Cs2NbO6Sb (No. 12) by r²SCAN -> net magnetization 0.00 μ_B/atom
Br3Li5O (No. 65) by PBE -> net magnetization 0.00 μ_B/atom
Ba4Lu2O11Ti2 (No. 42) by HSE06 -> net magnetization 0.00 μ_B/atom
hypochlorous acid (No. 19) by r2SCAN+D4 -> net magnetization 0.00 μ_B/atom
potassium nitrate (No. 108) by PBE -> net magnetization 0.00 μ_B/atom
LiScSe2 (No. 164) by HSEsol -> net magnetization 0.00 μ_B/atom
TlBiO2 (C2/c) by r2SCAN+rVV10 -> net magnetization 0.00 μ_B/atom
AuCaLiSr (No. 216) by r²SCAN -> net magnetization 0.00 μ_B/atom